DFT results

compound & space group & theory & atomic volume [Å^3/atom] \\
\hline
ordered ZnSe$_{0.6}$Te$_{0.4}$ & R3m, rhombohedral & Stillinger-Weber (force field) & 25.1 \\